Simulation summary

| Crystal | Space group | Case | Theory | Remark | Result | experiment |
|---|---|---|---|---|---|---|
| K2SI3Br3 | Fmm2 | +2.4% biaxial strain in the (001) plane | rMS-RPBEl | doubtful | reciprocal of the direction-averaged inverse hole effective mass 0.914 mₑ | - |
| Zn$_5$Hg$_2$S$_7$ | R3m | - | r²SCAN+rVV10 | - | reciprocal of the direction-averaged inverse hole effective mass 0.471 mₑ | - |
| La$_7$O$_5$F$_{11}$ | C2 | - | GGA-PBEsol | doubtful | reciprocal of the direction-averaged inverse hole effective mass 4.963 mₑ | - |
| Cs2BaPb2Te4 | C2/m | +1.2% shear strain between [001] and [010] | LDA | doubtful | reciprocal of the direction-averaged inverse hole effective mass 0.905 mₑ | - |
| C$_2$H$_8$N$_4$O$_3$ | P2$_1$/c | at 1 gigapascals | TASK | doubtful | reciprocal of the direction-averaged inverse hole effective mass 4.035 mₑ | - |
| HfMnTl$_4$F$_{12}$ | R-3m | at 6 gigapascals | GGA-PBEsol | - | reciprocal of the direction-averaged inverse hole effective mass 1.739 mₑ; largest on-site spin moment 2.627 μ_B | - |
| Cd3HgTe4 | Fmm2 | +0.75% uniaxial strain along [110] | r²SCAN | - | reciprocal of the direction-averaged inverse hole effective mass 0.151 mₑ | - |
| MnS | R-3m | on the lattice of MnSe | GGA-PBEsol | - | reciprocal of the direction-averaged inverse hole effective mass 0.324 mₑ; largest on-site spin moment 4.238 μ_B | unstrained MnS (α, Fm-3m): ordered moment = 5 μB (for Mn, 4.2 K) |
| AgYSSe | P2$_1$ | at 2 gigapascals | LAK | - | reciprocal of the direction-averaged inverse hole effective mass 0.573 mₑ | - |
| ZrHf$_2$Sr$_2$O$_8$ | C2/m | - | r²SCAN | - | reciprocal of the direction-averaged inverse hole effective mass 2.474 mₑ | - |
| C$_8$H$_8$Br$_4$ | P2$_1$/c | at 1 gigapascals | r²SCAN+D3(BJ) | - | reciprocal of the direction-averaged inverse hole effective mass 1.369 mₑ | - |
| Li6PO5Br | F-43m | +0.5% biaxial strain in the (001) plane | GGA-PBEsol | doubtful | reciprocal of the direction-averaged inverse hole effective mass 2.418 mₑ | - |
| HfLa$_2$SrO$_6$ | R-3 | - | LDA | - | reciprocal of the direction-averaged inverse hole effective mass 1.706 mₑ | - |
| AlGa$_2$P$_2$As | Pmm2 | - | r²SCAN | - | reciprocal of the direction-averaged inverse hole effective mass 0.253 mₑ | - |
| magnesium dicarbide (MgC$_2$) | P4$_2$/mnm | +0.75% isotropic strain within the (110) plane | vdW-DF-C09 | - | reciprocal of the direction-averaged inverse hole effective mass 1.377 mₑ | - |
| Cd$_4$STe$_3$ | P-43m | - | r²SCAN+D3(BJ) | - | reciprocal of the direction-averaged inverse hole effective mass 0.227 mₑ | - |